Simulation summary

Formula & Space group & Case & Method & Remark & Result \\
\hline
extra Cu atom in organosilicate glass (SiCOH) with CH$_{2}$ as a quarter of its bridges & - & charge -1, Fermi level at the gap centre, ⟨lowest-energy site⟩ averaged over the simulation cells & HSE06 on r²SCAN geometries & not checked against measurements; the glass is a bond-switching model & dissolution energy with respect to a free Cu atom 0.26 eV \\
an extra Re atom in amorphous Ta36Si14N50 & - & relaxed from the largest voids, mean over sites & RPBE on r²SCAN geometries & not checked against measurements; a learned potential made the glass; the glass settled further at some sites & heat of solution relative to bulk Re 1.02 eV \\
MoN (molybdenum nitride) & No. 62 & Si incorporated on the Mo sublattice, Δμ$_{i}$ ≤ 0 and vacancy E$_{f}$ ≥ 0 as the only bounds on the rich limits, no limits from other compounds & RPBE on r²SCAN geometries & not checked against measurements; the perfect host can distort, which makes this less sure; may not be converged with the cell's size & heat of solution of bulk silicon at the Mo-rich limit 1.70 eV; heat of solution of bulk silicon at the N-rich limit 1.26 eV \\
added Ga atom in organosilicate glass (SiCOH), methyl-to-silicon ratio 2:3 & - & q = 0, ensemble mean over amorphous models, lowest-energy site in each & r²SCAN+rVV10 on r²SCAN geometries & not checked against measurements; the glass is a bond-switching model & heat of solution relative to bulk Ga 2.54 eV; dissolution energy with respect to a free Ga atom -0.49 eV \\
an extra Li atom in amorphous Al2O3 & - & charge +1, Fermi level at mid-gap, mean over cells' lowest sites & r²SCAN & not checked against measurements; a learned potential made the glass & heat of solution relative to bulk Li -2.13 eV; dissolution energy with respect to a free Li atom -3.70 eV \\
Cu-Al compound CuAl$_{2}$ & No. 140 & bound I–vacancy pair, with the vacancy on the Al site,, I neighboring 4 Cu and 11 Al, vacancy creation included, reference states: I2(g) for added I, elemental aluminum for removed Al & RPBE on rescaled r²SCAN geometries & not checked against measurements & dissolution energy neglecting zero-point vibrations 2.51 eV; energy of solution corrected for zero-point vibrations using r2SCAN frequencies 2.52 eV \\
amorphous ZrO2 & - & one H2O molecule, at one cell's lowest site, centred 2.34 Å from the nearest atom of the undisturbed glass, closest contact H to O 1.57 Å & r²SCAN on r²SCAN+rVV10 geometries & not checked against measurements; a learned potential made the glass; for the intact gas, which may also react with the glass & solution energy E$_{sol}$ (gas-phase reference, negative = bound) -0.69 eV \\
TaSi2 & P6222 & Ag on Ta's site & r²SCAN & not checked against measurements & E$_{sol}$(Ag), μ_Ag = E$_{bulk}$(Ag), μ_Ta = E$_{bulk}$(Ta) 4.17 eV \\